DFT results

## 3C-SiC in F-43m, Ba on Si's site, charge +2, 4 unpaired electrons, no free-carrier scattering, 1e20 defects/cm³
r2SCAN + T-matrix and Boltzmann transport results
remark: this method missed its lab check on dopants that give free carriers; the defect's scattering is probably a little low; leaves out scattering by the defect's spin or reorientation; may not be converged in the phonon mesh
lattice thermal conductivity at 200 K: 208 W/(m K)
lattice thermal conductivity at 400 K: 146 W/(m K)
lattice thermal conductivity at 600 K: 111 W/(m K)

## corundum (aluminum(III) oxide), Ge replacing Al, charge state -1, free-carrier scattering neglected, defect concentration 1 × 10²⁰ cm⁻³, directionally averaged
PBEsol (partly with r2SCAN force constants) + T-matrix and Boltzmann transport results
remark: the same calculation in r2SCAN missed its lab check on dopants that give free carriers; the defect's scattering is probably a little low
lattice thermal conductivity at 200 K: 43.1 W/(m K)
lattice thermal conductivity at 400 K: 20.0 W/(m K)
lattice thermal conductivity at 600 K: 13.7 W/(m K)

## wurtzite AlN in P63mc, interstitial Na, charge +1, no free-carrier scattering, 1e20 defects/cm³, averaged over directions
HSE06 (partly with r2SCAN force constants) + T-matrix and Boltzmann transport results
remark: the same calculation in r2SCAN missed its lab check on dopants that give free carriers; the defect's scattering is probably a little low
lattice thermal conductivity at 200 K: 362 W/(m K)
lattice thermal conductivity at 400 K: 153 W/(m K)
lattice thermal conductivity at 600 K: 100 W/(m K)

## B1 magnesium monoxide, H at an interstitial site, 1E20 defects/cc, defect charge -1, free-carrier scattering off
PBEsol (partly with r2SCAN force constants) + T-matrix and Boltzmann transport results
remark: the same calculation in r2SCAN missed its lab check on dopants that give free carriers; the defect's scattering is probably a little low
lattice thermal conductivity at 200 K: 58.2 W/(m K)
lattice thermal conductivity at 400 K: 31.5 W/(m K)
lattice thermal conductivity at 600 K: 20.9 W/(m K)